First-principles data

crystal & space group & case & theory & density of states N(E) averaged over approximately E_F ± 0.2 eV [states/eV per atom] \\
\hline
YAu2Al2 & I4/mmm & - & OFR2 & 0.476 \\
TiNb₂Mo₄Al & R3̄m & (101̄0) surface, 6.5-Å-thick slab & HSE06 hybrid DFT & 0.842 \\
Au₂Cu & P6̄2m & (101̄0) surface, 6.5-Å-thick slab & r2SCAN meta-GGA & 0.307 \\
CoNi₂Sn₄ & C2/m & (001) surface, 10.0-Å-thick slab & HSEsol+SOC & 0.333 \\